Task: estimate the r²SCAN on r²SCAN+rVV10 geometries result for a surface Ru atom (bonded to 6 Al and 4 Ru, and to O of the adsorbate; level with the adsorbate-free surface's top heavy atom) beside reacted SiMe3(OMe) (split into C3H9OSi (on Al and Ru) and CH3 (on Al and Ru)) on bare RuAl(110) (coverage 1.00 per nm²) (remark: other products may be lower).
Answer: Bader atomic charge q(Ru) in the electronic ground state -1.47 e and net Bader charge of the core-ionized ruthenium atom, core-hole charge included -1.36 e

Task: estimate the ωB97X-D3(BJ) result for gaseous GaF(OH)2⁺ (doublet, cation of: fluorodihydroxogallium).
Answer: lowest integrated spin density on one hydroxyl ligand (Hirshfeld partitioning) 0.00 and highest net Hirshfeld spin carried by any one hydroxo (OH) group 0.97

Task: estimate the PBEsol ΔSCF on r²SCAN+rVV10 geometries result for a C atom (in C3H6O; bonded to 3 H and C; C-C 1.51 Å) of reacted acetone (inserted into a surface Si-O bond) on amorphous SiO2 surface with OH at an areal density of 4.1 nm⁻² (adsorbed at a surface density of 0.69 × 10¹⁴ per cm²) (remark: not checked against measurements; one small patch, and a learned potential made the glass; the surface is metastable, as it has a lower form; other products may be lower).
Answer: core-level C 1s binding-energy shift (relative to C bonded to 3 H and C in gaseous acetone) -0.74 eV

Task: estimate the HSE06-D3(BJ)//r²SCAN+rVV10 result for the reaction SiH4(g) → SiH3* + H* (dissociative adsorption) at the two atoms of one dimer (bare Si and bare Si) on clean Si(001)-(2×1) with a subsurface Sb atom under the reaction site (2.36 nm² surface cell) (remark: r2SCAN+rVV10 missed its lab check on barriers; a barrierless path may exist; its electronic state is in doubt).
Answer: activation barrier from the adsorbed state 0.39 eV, relative energy of the transition state (zero = separated reactants) -0.04 eV, E_a,rev 1.98 eV and ΔE‡_overall, largest rise from any state to a subsequent one 0.39 eV

Q: What does DD-PBE0 on HSE06 geometries give for a silicon vacancy in β-trisilicon tetranitride (charge -1, spin 1/2, about C1 symmetry, nucleus: Si with 4 N at 1.73 to 1.74 Å, 3.92 Å from the atom with the most spin)?
A: The Voronoi atomic spin population ρ is 0.003 electrons.

Q: What does DD-RSH-CAM give for calcium at the zirconium position in tetragonal ZrO2 (zirconium oxide) (P4_2/nmc)?
A: The (0/−2) thermodynamic transition level above the valence band edge is 2.08 eV and the (0/−2) thermodynamic transition level below the conduction band edge is 4.59 eV.

Q: What does rev-vdW-DF2 give for the reaction Ti(HN(CH3)2)(NH2)(Cp)* → Ti(NH2)(Cp)* + HN(CH3)2* on N/Ti-terminated TiN(100) (remark: this method puts whole depositions too far uphill)?
A: The ΔE_rxn (species adsorbed separately) is -0.41 eV.

Task: estimate the r2SCAN meta-GGA result for a Ga atom (bonded to 5 O; 2.72 Å from the defect) at an O vacancy holding two H (charge +2; as one H on metal and a hydroxyl; the missing O was bonded to 1 In, 2 Ga and 1 Zn; nearest metals Zn at 1.8 Å, In at 2.0 Å, Ga at 2.4 Å, Ga at 2.8 Å and Ga at 3.2 Å) in In-Ga-Zn oxide (amorphous, 1:2:1 metal atomic ratio) (remark: such values missed their lab check; a learned potential made the glass; includes a lasting rearrangement of the glass).
Answer: ⁷¹Ga QCC (C_Q) 16.0 MHz and electric-field-gradient (EFG) asymmetry η 0.55